{"formula": "Ir₂CoZn", "case": "film with its surfaces parallel to the (110) planes, thickness ~8 Å, Fe replacing the outermost Co atoms", "xc": "PBEsol", "electronic density of states near the Fermi level (within about 0.2 eV) [states/eV per atom]": 1.020, "degree of spin polarisation around E_F [%]": -20.20, "largest atomic spin magnetic moment [μB]": 2.766}
{"formula": "(001)-oriented Ti₂As surface", "sg": "I4/mmm", "case": "film 7.0 angstroms in thickness", "xc": "optB88-vdW", "electronic density of states near the Fermi level (within about 0.2 eV) [states/eV per atom]": 1.280}
{"formula": "Sc₃Pt₂Sn₃", "sg": "P6̄2m", "xc": "WC", "electronic density of states near the Fermi level (within about 0.2 eV) [states/eV per atom]": 0.480}
{"formula": "Co5Pd3", "sg": "P3m1", "case": "(11-20) surface, 6.5 Å film", "xc": "BEEF-vdW", "electronic density of states near the Fermi level (within about 0.2 eV) [states/eV per atom]": 1.091, "degree of spin polarisation around E_F [%]": -74.27, "largest atomic spin magnetic moment [μB]": 1.955}
{"formula": "(100)-oriented EuC₂ surface", "sg": "I4/mmm", "case": "film 5.7 angstroms in thickness", "xc": "r²SCAN+SOC", "electronic density of states near the Fermi level (within about 0.2 eV) [states/eV per atom]": 1.284, "largest atomic spin magnetic moment [μB]": 6.443, "maximum on-site orbital magnetic moment (absolute value) [μB]": 0.575}
{"formula": "(100)-oriented PtTe₅ surface", "sg": "P2/m", "case": "film 10.2 angstroms in thickness", "xc": "HISS", "electronic density of states near the Fermi level (within about 0.2 eV) [states/eV per atom]": 0.460}
{"formula": "MgLaAg2", "sg": "P63/mmc", "xc": "HSE06", "electronic density of states near the Fermi level (within about 0.2 eV) [states/eV per atom]": 0.663}
{"formula": "SnAs", "case": "film with its surfaces parallel to the (100) planes, thickness ~8 Å, Ga replacing the outermost Sn atoms", "xc": "LDA", "remark": "doubtful", "electronic density of states near the Fermi level (within about 0.2 eV) [states/eV per atom]": 0.393}
{"formula": "(112̄0)-oriented Nb₄AlC₂As surface", "sg": "P6̄m2", "case": "film 6.4 angstroms in thickness", "xc": "r2SCAN", "electronic density of states near the Fermi level (within about 0.2 eV) [states/eV per atom]": 0.607}
{"formula": "CaCo₄As₂", "case": "film with its surfaces parallel to the (100) planes, slab thickness of about 14 Å, surface indexed in the ordered cell", "xc": "PBEsol", "electronic density of states near the Fermi level (within about 0.2 eV) [states/eV per atom]": 1.051, "degree of spin polarisation around E_F [%]": -11.09, "largest atomic spin magnetic moment [μB]": 1.359}
{"formula": "TaPd₂Zn", "case": "film with its surfaces parallel to the (110) planes, thickness ~8 Å, Pt replacing the outermost Pd atoms", "xc": "PBEsol", "electronic density of states near the Fermi level (within about 0.2 eV) [states/eV per atom]": 0.716}
{"formula": "Ag4Zn2Ga5", "sg": "C2/m", "case": "(001) surface, 18.9 Å film", "xc": "BEEF-vdW", "electronic density of states near the Fermi level (within about 0.2 eV) [states/eV per atom]": 0.344}
{"formula": "Sn2Se3", "sg": "P-3m1", "xc": "r²SCAN+D3(BJ)", "electronic density of states near the Fermi level (within about 0.2 eV) [states/eV per atom]": 0.346}
{"formula": "LaPtGa2", "case": "(001) film, about 9 Å thick (on the ordered crystal's own axes)", "xc": "optB88-vdW", "electronic density of states near the Fermi level (within about 0.2 eV) [states/eV per atom]": 0.961}
{"formula": "Sc2AuGa3", "sg": "P3m1", "case": "(11-20) surface, 6.5 Å film", "xc": "PBEsol", "electronic density of states near the Fermi level (within about 0.2 eV) [states/eV per atom]": 0.833}
{"formula": "(110)-oriented ScW surface", "sg": "P4/nmm", "case": "film 9.1 angstroms in thickness", "xc": "r²SCAN+SOC", "electronic density of states near the Fermi level (within about 0.2 eV) [states/eV per atom]": 1.017}
{"formula": "Ta₇Se₁₂", "sg": "C2/m", "case": "2D form, 1L", "xc": "HISS", "electronic density of states near the Fermi level (within about 0.2 eV) [states/eV per atom]": 0.304}
{"formula": "Hf2ZrC2N", "sg": "P-3m1", "case": "(11-20) surface, 6.5 Å film", "xc": "HSE06", "electronic density of states near the Fermi level (within about 0.2 eV) [states/eV per atom]": 0.338}
{"formula": "(100)-oriented Pt₂NiCu₃ surface", "sg": "C2/m", "case": "film 7.8 angstroms in thickness", "xc": "PBEsol", "electronic density of states near the Fermi level (within about 0.2 eV) [states/eV per atom]": 0.837}
{"formula": "MoMnGaC", "sg": "P-3m1", "xc": "PBEsol", "electronic density of states near the Fermi level (within about 0.2 eV) [states/eV per atom]": 0.445, "degree of spin polarisation around E_F [%]": -32.99, "Hill shear modulus [GPa]": 100.9, "Hill-averaged Young's modulus [GPa]": 256.9, "c11 [GPa]": 300.4, "c12 [GPa]": 78.64}
{"formula": "Y2GaTe", "sg": "Cmcm", "case": "(001) surface, 6.2 Å film", "xc": "r2SCAN", "electronic density of states near the Fermi level (within about 0.2 eV) [states/eV per atom]": 1.055}
{"formula": "IrRhCoNi", "sg": "R3m", "case": "(11-20) surface, 7.9 Å film", "xc": "r2SCAN", "electronic density of states near the Fermi level (within about 0.2 eV) [states/eV per atom]": 1.122, "degree of spin polarisation around E_F [%]": -15.23, "largest atomic spin magnetic moment [μB]": 2.244}
{"formula": "(001)-oriented Ti₂MoGe₆ surface", "sg": "C222", "case": "film 20.1 angstroms in thickness", "xc": "LDA", "electronic density of states near the Fermi level (within about 0.2 eV) [states/eV per atom]": 0.570}
{"formula": "V₂NbTa₂C₅", "sg": "I4/mmm", "xc": "optPBE-vdW", "electronic density of states near the Fermi level (within about 0.2 eV) [states/eV per atom]": 0.486}
{"formula": "(001)-oriented PdAu₄Ag₄ surface", "sg": "I4/mmm", "case": "film 8.0 angstroms in thickness", "xc": "HSE06", "remark": "doubtful: the k-mesh, or the interpolation on it, may be too coarse", "electronic density of states near the Fermi level (within about 0.2 eV) [states/eV per atom]": 0.243}
{"formula": "YInBi2", "sg": "P4/mmm", "xc": "LDA", "electronic density of states near the Fermi level (within about 0.2 eV) [states/eV per atom]": 0.548, "mean Fermi speed [10⁵ m/s]": 6.705}
{"formula": "NbFeNiGa", "sg": "I4̄m2", "xc": "r²SCAN+rVV10", "electronic density of states near the Fermi level (within about 0.2 eV) [states/eV per atom]": 0.392, "mean Fermi speed [10⁵ m/s]": 2.048}
{"formula": "(110)-oriented PdAuSn surface", "sg": "I4mm", "case": "film 10.0 angstroms in thickness", "xc": "r²SCAN+SOC", "electronic density of states near the Fermi level (within about 0.2 eV) [states/eV per atom]": 0.274}
{"formula": "(100)-oriented CuSn₂ surface", "sg": "Pnma", "case": "film 5.3 angstroms in thickness", "xc": "HSE06", "remark": "doubtful", "electronic density of states near the Fermi level (within about 0.2 eV) [states/eV per atom]": 0.468}
{"formula": "(112̄0)-oriented Sc₂SnN surface", "sg": "R3̄m", "case": "film 9.8 angstroms in thickness", "xc": "r2SCAN", "electronic density of states near the Fermi level (within about 0.2 eV) [states/eV per atom]": 0.482}
{"formula": "(101̄0)-oriented NiIn₆Bi₂ surface", "sg": "P6̄2m", "case": "film 13.8 angstroms in thickness", "xc": "r2SCAN", "electronic density of states near the Fermi level (within about 0.2 eV) [states/eV per atom]": 0.403}
{"formula": "(101̄0)-oriented UPtAl surface", "sg": "P6̄2m", "case": "film 17.8 angstroms in thickness", "xc": "PBEsol", "electronic density of states near the Fermi level (within about 0.2 eV) [states/eV per atom]": 1.936, "degree of spin polarisation around E_F [%]": 67.94, "largest atomic spin magnetic moment [μB]": 2.211}